Computed values

Crystal & Theory & Activation barrier with respect to the separately adsorbed reactants [eV] \\
\hline
CH$_{2}$C(O)CHC + O → CHC(O)CHC + OH reaction with all species adsorbed on Mo(110) & RPBE//rev-vdW-DF2 & 1.69 \\